Si: the Si(001) surface with 1 N, 2 O and 2 H added, structure 76a547; r²SCAN; ΔE vs. initial structure: -0.88 eV